First-principles data

At the hybrid DFT (HSE06) level, an O vacancy near the interface of HfSiO4 on Si(001) (7.1 Å into the amorphous HfSiO4 from interface 1, the upper (001) face of Si against HfSiO4, total charge 0, reaction: the O vacancy + H2 → 2 H on its cations) (remark: one path at one site in one model; not checked against measurements) shows an ETS − EIS of 0.68 eV, a backward barrier of 1.15 eV and an EFS − EIS of -0.47 eV.
According to DFT (r2SCAN), a Si dangling bond (backed by three Si, a centre of the Pb family) near the interface of SiO2 on Si0.75Ge0.25(110) strained to Si (0.7 Å into the Si0.75Ge0.25 from interface 2, total charge 0, reaction: Si-H + H′2 → Si-H′ + HH′) (remark: one path at one site in one model; the same calculation in HSE06 missed its lab check) has an ETS − EIS of 2.40 eV, a backward barrier of 2.40 eV and an EFS − EIS of 0.00 eV.
At the hybrid DFT (HSE06) level, an O vacancy near the interface of SiO2 on both polar faces of 4H-SiC (2.6 Å into the amorphous SiO2 from interface 2, the C face, (000-1), of 4H-SiC against SiO2, total charge 0, reaction: Si-Si + H2 → Si-H + H-Si) (remark: one path at one site in one model; not checked against measurements) shows an ETS − EIS of 2.03 eV, a backward barrier of 3.48 eV and an EFS − EIS of -1.44 eV.